Simulation summary

According to MEAM (force field), Ni₆FeMn in P4/mmm (ε_biax = +1% in the (001) plane) has an energy relative to the unstrained cell of 1.666 meV/atom and a mean in-plane stress, positive in tension of 2.339 GPa.
At the DFT-PBEsol level, Cd2TiSnO6 in R3 (-0.8% biaxial strain in the (0001) plane) shows an energy relative to the unstrained cell of 1.984 meV/atom and a mean in-plane stress, positive in tension of -2.579 GPa.
At the PET-MAD-S 1.6 (machine-learned potential) level, Sn₃SiGe₄ in P3m1 (ε_biax = +0.5% in the (0001) plane) shows an energy relative to the unstrained cell of 0.485 meV/atom and a mean in-plane stress, positive in tension of 0.569 GPa.
According to r²SCAN+D3(BJ), Sc3In2N5 in I4/mmm (+1% biaxial strain in the (001) plane) has an energy relative to the unstrained cell of 2.774 meV/atom and a mean in-plane stress, positive in tension of 3.696 GPa.
According to CHGNet 0.3.0 (machine-learned potential), RuW7 in Im-3m (-0.8% uniaxial strain along [111]) has an energy relative to the unstrained cell of 0.808 meV/atom and a uniaxial stress, positive in tension of -1.976 GPa.
According to PBE+D3(BJ), rhombohedral MoS₂ (-3% equibiaxial strain in (0001), other strain components zero) has an energy relative to the unstrained cell of 30.82 meV/atom and a mean in-plane stress, positive in tension of -9.900 GPa.
At the PET-OMAD-S (machine-learned potential) level, Zr₂HgCdS₆ in R32 (ε_biax = -1.6% in the (0001) plane) shows an energy relative to the unstrained cell of 4.657 meV/atom and a mean in-plane stress, positive in tension of -2.087 GPa.
According to GFN1-xTB (tight binding), B1 GaN (uniaxial strain ε = +0.8% along [111]) has an energy relative to the unstrained cell of 0.351 meV/atom and a uniaxial stress, positive in tension of 1.278 GPa.